{"compound": "MnSn2", "space_group": "I4/mcm, tetragonal", "system": "(101) surface, thickness t = 10.3 Å", "method": "PBE", "calculated band-gap energy [eV]": 0.00}
{"compound": "TiSiO4", "space_group": "Cmmm, orthorhombic", "system": "(010) surface, thickness t = 12.7 Å", "method": "MACE-MPA-0+D3(BJ) (machine-learned potential)", "surface energy γ [J m-2]": 1.11}
{"compound": "Au2ZnSiO4", "space_group": "P-3m1", "system": "S substituting for O (3-fold site), 1 in 16", "method": "PBE", "remark": "doubtful", "density of states N(E) averaged over approximately E_F ± 0.4 eV [states/eV per atom]": 0.524}
{"compound": "MoSeTe", "space_group": "Pmn2_1, orthorhombic", "system": "As dopant on a Te site (site 1 of 2), 25% As doping", "method": "MS2", "density of states N(E) averaged over approximately E_F ± 0.4 eV [states/eV per atom]": 0.333}